Task: estimate the r²SCAN+D4 result for AsS (Pbcn, #60).
Answer: calculated band gap of a free layer 1.70 eV

Q: What does r²SCAN+rVV10 give for Ta2PdS6 (C2/m)?
A: The calculated band gap of a free layer is 0.00 eV.

Task: estimate the vdW-DF-cx result for TiS3 (P21/m).
Answer: calculated band gap of a free layer 0.27 eV

Task: estimate the r²SCAN+rVV10 result for MnPt₂Se₆ (C2/m, #12).
Answer: calculated band gap of a free layer 0.79 eV

Q: What does rev-vdW-DF2 give for ScTeI (Pmmn)?
A: The calculated band gap of a free layer is 0.73 eV.

Task: estimate the r²SCAN+D4 result for WTeSe (C2/m).
Answer: calculated band gap of a free layer 0.00 eV

Task: estimate the vdW-DF-cx result for BiGeTe₃ (R3̄, #148).
Answer: calculated band gap of a free layer 1.05 eV